Simulation summary

- SiSn (Pmna), Ga substituting for Sn, 1 in 16: r2SCAN+SOC average DOS within approximately ±0.4 eV of the Fermi level 0.088 states/eV per atom
- Hf4Zr3N8 (C2/m), neutral Zr vacancy (site 1 of 2), 30-atom cell: PBEsol average DOS within approximately ±0.4 eV of the Fermi level 0.162 states/eV per atom